Calculations on a normal Si-Si bond with 2 extra F atoms near the interface of SiO₂ on the (001) face of Si₀.₇₅Ge₀.₂₅ strained to Si (within Si₀.₇₅Ge₀.₂₅, 1.5 Å from interface no. 1) with HISS (remark: one site in one model; includes a wider rearrangement of the stack; not checked against measurements) yield a binding energy (positive if bound) relative to 2 free F atoms (charge +2 before and after) of 10.27 eV.